1. SnTiBa2O6 (space group Fm-3m, no. 225): rigid-ion Morse (force field) (remark: doubtful) mixing enthalpy with respect to R3m BaTiO3 and R3m BaSnO3 -4.993 meV per atom